Q: What does HSE06 on r2SCAN geometries give for the recoil ejection of SiHF2 from the surface of H-covered Si(111) (one H on each first-layer Si) after incorporating 1.7 HF units per nm² of surface (kick along the outward normal to the group SiHF2 as a whole, which has 1 Si-Si bond to the surface and whose Si lies 0.65 Å below the highest atom, 1.15 nm² cell at 0 K) (remark: the same calculation in r2SCAN missed its lab check on differences between elements' cohesive energies)?
A: The frozen-fragment dissociation energy for loss of neutral SiHF2 is 2.96 eV.